{"formula": "neutral loss of OH on electron ionization of gaseous RuCl2(OH) (products: RuCl2⁺ + OH + 2 e⁻)", "xc": "PBE0-D3(BJ)//ωB97X-D3(BJ)", "remark": "not checked against measurements; a ground state's spin is unsure", "0 K thermochemical limit for the reaction [eV]": 12.09}
{"formula": "electron-impact fragmentation of PO2Cl gas into the cation POCl⁺ and the atomic anion O⁻", "xc": "B2GP-PLYP-D3(BJ)//ωB97X-D3(BJ)", "remark": "not checked against measurements", "0 K thermochemical limit for the reaction [eV]": 14.40}
{"formula": "dissociative ionization of gaseous CF2Cl into CF2 + Cl⁺ + 2 e⁻ by electron impact", "xc": "ωB97M-V//ωB97X-D3(BJ)", "remark": "not checked against measurements", "0 K thermochemical limit for the reaction [eV]": 15.00}
{"formula": "gas-phase dissociative electron attachment e⁻ + MoO2Et → MoO2 + C2H5⁻", "xc": "ωB97M-V//ωB97X-D3(BJ)", "remark": "not checked against measurements", "0 K thermochemical limit for the reaction [eV]": 3.34}
{"formula": "gas-phase dissociative ionization e⁻ + SiI(OMe) → Si(OMe)⁺ + I + 2 e⁻", "xc": "B2GP-PLYP-D3(BJ)//ωB97X-D3(BJ)", "remark": "not checked against measurements", "0 K thermochemical limit for the reaction [eV]": 9.29}
{"formula": "gas-phase electron-impact dissociative ionization SnCl2(AsH3) + e⁻ → AsH3⁺ + SnCl2 + 2e⁻", "xc": "r²SCAN-D4//ωB97X-D3(BJ)", "remark": "not checked against measurements", "0 K thermochemical limit for the reaction [eV]": 10.07}
{"formula": "the gas-phase dissociative ionization e⁻ + Al(NH2)2 → Al(NH2) + NH2⁺ + 2 e⁻", "xc": "ωB97M-V//ωB97X-D3(BJ)", "remark": "not checked against measurements", "0 K thermochemical limit for the reaction [eV]": 13.57}
{"formula": "the gas-phase dissociative ionization e⁻ + Zr(SH)4 → Zr(SH)3 + SH⁺ + 2 e⁻", "xc": "r²SCAN-D4//ωB97X-D3(BJ)", "remark": "not checked against measurements", "0 K thermochemical limit for the reaction [eV]": 14.16}
{"formula": "ReF3⁺ formation from gas-phase ReOF3 (e⁻ + ReOF3 → ReF3⁺ + O + 2e⁻)", "xc": "r²SCAN-D4//ωB97X-D3(BJ)", "remark": "not checked against measurements", "0 K thermochemical limit for the reaction [eV]": 15.31}
{"formula": "gas-phase dissociative attachment (e + InCl(NH3) → Cl + In(NH3)⁻, anion made up of weakly associated fragments)", "xc": "CCSD(T)//ωB97X-D3(BJ)", "remark": "not checked against measurements", "0 K thermochemical limit for the reaction [eV]": 4.34}
{"formula": "the gas-phase dissociative electron attachment e⁻ + SiMe3(NMe2) → SiMe3 + NMe2⁻", "xc": "CCSD(T)//ωB97X-D3(BJ)", "remark": "not checked against measurements", "0 K thermochemical limit for the reaction [eV]": 3.61}
{"formula": "neutral loss of CF3 on electron ionization of gaseous C2F5COF (products: CF2CFO⁺ + CF3 + 2 e⁻)", "case": "parent molecule: pentafluoropropionyl fluoride", "xc": "B2GP-PLYP-D3(BJ)//ωB97X-D3(BJ)", "remark": "this method's mean absolute error is over its lab check's limit", "0 K thermochemical limit for the reaction [eV]": 13.05}
{"formula": "F atom elimination from CH3CHF2 upon gas-phase electron capture to leave the CH3CHF⁻ anion", "case": "parent molecule: 1,1-difluoroethane", "xc": "ωB97M-V//ωB97X-D3(BJ)", "remark": "not checked against measurements", "0 K thermochemical limit for the reaction [eV]": 5.10}
{"formula": "gas-phase dissociative electron attachment e⁻ + Al(iBu)2 → Al(iBu) + iBu⁻", "xc": "PBE0-D3(BJ)//ωB97X-D3(BJ)", "remark": "not checked against measurements", "0 K thermochemical limit for the reaction [eV]": 1.93}
{"formula": "gas-phase dissociative electron attachment e⁻ + SnF4(NCMe) → SnF3(NCMe) + F⁻", "case": "NCMe: acetonitrile", "xc": "PBE0-D3(BJ)//ωB97X-D3(BJ)", "remark": "not checked against measurements", "0 K thermochemical limit for the reaction [eV]": 1.39}
{"formula": "gas-phase dissociative electron attachment e⁻ + GaCpMe2 → GaMe2 + Cp⁻", "xc": "ωB97M-V//ωB97X-D3(BJ)", "remark": "not checked against measurements", "0 K thermochemical limit for the reaction [eV]": 1.13}
{"formula": "N atom elimination from ICN upon gas-phase electron capture to leave the CI⁻ anion", "case": "parent molecule: cyanogen iodide", "xc": "CCSD(T)//ωB97X-D3(BJ)", "remark": "not checked against measurements", "0 K thermochemical limit for the reaction [eV]": 6.46}
{"formula": "gas-phase dissociative electron attachment e⁻ + PtMe(cod) → Pt(cod) + CH3⁻", "case": "cod: 1,5-cyclooctadiene", "xc": "ωB97M-V//ωB97X-D3(BJ)", "remark": "not checked against measurements", "0 K thermochemical limit for the reaction [eV]": 2.69}
{"formula": "gas-phase dissociative electron attachment e⁻ + RhMe(CO)4 → Rh(CO)4⁻ + CH3", "xc": "B2GP-PLYP-D3(BJ)//ωB97X-D3(BJ)", "remark": "not checked against measurements", "0 K thermochemical limit for the reaction [eV]": -1.10}
{"formula": "dissociative electron attachment to gas-phase ReBr3 yielding Br⁻ and ReBr2", "xc": "ωB97M-V//ωB97X-D3(BJ)", "remark": "not checked against measurements", "0 K thermochemical limit for the reaction [eV]": -0.57}
{"formula": "gas-phase dissociative ionization e⁻ + SnCl3(NMe2) → SnCl3 + NMe2⁺ + 2 e⁻", "xc": "PBE0-D3(BJ)//ωB97X-D3(BJ)", "remark": "not checked against measurements; a ground state's spin is unsure; the ion is taken intact, though it has a lower isomer", "0 K thermochemical limit for the reaction [eV]": 11.01}
{"formula": "gas-phase dissociative ionization e⁻ + BH(NEtMe) → BH + NEtMe⁺ (rearranged) + 2 e⁻", "xc": "CCSD(T)//ωB97X-D3(BJ)", "remark": "not checked against measurements", "0 K thermochemical limit for the reaction [eV]": 9.73}
{"formula": "gas-phase dissociative electron attachment e⁻ + SiMe(OMe) → Si(OMe)⁻ + CH3", "xc": "CCSD(T)//ωB97X-D3(BJ)", "remark": "not checked against measurements", "0 K thermochemical limit for the reaction [eV]": 2.68}
{"formula": "the gas-phase dissociative ionization e⁻ + AuMe(CO) → AuMe⁺ + CO + 2 e⁻", "xc": "CCSD(T)//ωB97X-D3(BJ)", "remark": "not checked against measurements", "0 K thermochemical limit for the reaction [eV]": 10.84}